DFT results

r2SCAN+rVV10 predicts that a slab model of the orthorhombic Pbcn HfO2 (011) surface (free-standing, 12 cation layers) (indexed on a 4.9 × 5.7 × 5.2 Å cell, bare) (remark: not checked against measurements) has a surface excess stress parallel to the cell edge of length 4.90 Å (positive values indicate tension) of -2.58 N/m, a tension-positive surface stress at right angles to the cell's 4.90 Å side of -0.89 N/m and a shear surface stress abs(f12) (axis 1 along the 4.90 Å lattice vector) of 0.01 N/m.